1. Ba2Cu(PO4)2 [C2/m]: DFT-r2SCAN effective hole mass along a direction 7° from the a axis 8.7 m_e, hole effective mass along the b axis 17 m_e, hole effective mass at 7 degrees from the direction perpendicular to the ab plane 32 m_e
2. rhombohedral ordered MgSe$_{0.5}$S$_{0.5}$ [R-3m]: DFT-r2SCAN effective mass of holes in the a–b plane 0.59 m_e, effective mass of holes in the c direction 4.9 m_e
3. monoclinic CsUCl$_4$ [C2/c]: r²SCAN+U effective mass of holes in the c direction 0.17 m_e, m$_h$* (⊥ bc plane) 14 m_e, hole effective mass along the b axis 26 m_e
4. monoclinic C$_{12}$H$_6$N$_4$O$_2$Zn [Pc]: r²SCAN+rVV10 effective hole mass along a direction 13° from the a axis 1.1 m_e, hole effective mass at 13 degrees from the direction perpendicular to the ab plane 2.0 m_e, hole effective mass along the b axis 40 m_e